With r²SCAN+rVV10, we obtain for orthorhombic LiSbSe2 (Pmmn) (remark: doubtful: it includes the strain energy of another functional's geometry) a ΔE vs. I41/amd order of 8.797 meV atom⁻¹.